DFT results

We ran r2SCAN meta-GGA on the (010) surface plane of orthorhombic Y3HfN4 in Cmmm and found that its specific surface energy is 1.27 J/m². When the AlxGa1−xAs (x = 0.4375)/AlAs1−xPx (x = 0.5625) heterojunction on a (110) AlAs0.3125P0.6875 substrate is calculated with HSE06 + SOC, the conduction band discontinuity ΔEc (positive if higher in AlAs0.4375P0.5625) is -0.273 eV, the valence band discontinuity ΔEv (positive if higher in Al0.4375Ga0.5625As) is 0.721 eV, the calculated Eg(Al0.4375Ga0.5625As) is 1.57 eV and the calculated Eg(AlAs0.4375P0.5625) is 2.02 eV. When Pnnm CaCl2(010) on Fd-3m Si(100), fit 4 is calculated with r²SCAN+rVV10 with HSE06 band edges, the valence band discontinuity ΔEv (positive if higher in CaCl2) is -3.77 eV and the conduction band discontinuity ΔEc (positive if higher in CaCl2) is 2.16 eV. We ran r²SCAN+rVV10 on I-42d CuAlSe2(110) on F-43m LuNiSb(110) and found that its interfacial work of separation is 1.24 J/m², its shortest distance across the interface is 2.35 Å and its interface dipole Δ is 0.983 eV.